Computed values

[PET-MAD-S 1.6+D3(BJ) (machine-learned potential)] InAlPAs (R3m) (remark: without LO-TO splitting): top optical phonon = 377 cm⁻¹
[PBE+D3] ordered HgS0.5Te0.5 (P-4m2), on the lattice of Cd2STe (remark: without LO-TO splitting): top optical phonon = 216 cm⁻¹
[GGA-PBE] SrAu5 (P6/mmm), +0.75% uniaxial strain along [0001] (remark: without LO-TO splitting): top optical phonon = 167 cm⁻¹
[GGA-PBEsol] platinum(IV) sulfide, 2D slab, on the lattice of PtSe2 (remark: without LO-TO splitting): top optical phonon = 318 cm⁻¹
[MACE-MPA-0 (machine-learned potential)] RuMoGe2Si2 (Amm2) (remark: without LO-TO splitting): top optical phonon = 309 cm⁻¹
[GGA-PBEsol] Cd2HgS3 (I-4m2), +2% biaxial strain in the (001) plane (remark: without LO-TO splitting): top optical phonon = 272 cm⁻¹
[SevenNet-l3i5 (machine-learned potential)] LaLuO3 (P3m1) (remark: without LO-TO splitting): top optical phonon = 508 cm⁻¹
[GGA-PBEsol] BaSr2Ti3O9 (P-3m1), +0.75% biaxial strain in the (0001) plane (remark: without LO-TO splitting): top optical phonon = 782 cm⁻¹